Within SevenNet-l3i5 (machine-learned potential), silver substituting for zinc (Ag_{Zn}) (site 1 of 3) in Ca2PdZn4Si3 (P-4m2) (sublattice concentration 1/12) is found to have a substitution energy of 0.17 eV.